{"compound": "BaZn2AlSi", "space_group": "Imm2, no. 44", "method": "r2SCAN", "DOS at the Fermi level [per eV per atom]": 0.27}
{"compound": "ScAuSi", "space_group": "P-62m, no. 189", "method": "r2SCAN", "DOS at the Fermi level [per eV per atom]": 0.22}
{"compound": "MgAg7Ga2Sn2", "space_group": "Cmmm, no. 65", "method": "r2SCAN", "DOS at the Fermi level [per eV per atom]": 0.33}
{"compound": "CoRh2Ir", "space_group": "I4/mmm", "method": "r2SCAN", "DOS at the Fermi level [per eV per atom]": 0.89}
{"compound": "Ti2TaPt", "space_group": "P4_2/mmc, no. 131", "method": "r2SCAN", "DOS at the Fermi level [per eV per atom]": 0.67}
{"compound": "Sr5Mg4Ag", "space_group": "P4/mmm, no. 123", "method": "r2SCAN", "DOS at the Fermi level [per eV per atom]": 0.86}
{"compound": "GaTi4Se8", "space_group": "R-3m, no. 166", "method": "r2SCAN", "DOS at the Fermi level [per eV per atom]": 0.38}
{"compound": "CaSc2Pd4Zn", "space_group": "R-3m, no. 166", "method": "r2SCAN", "DOS at the Fermi level [per eV per atom]": 0.51}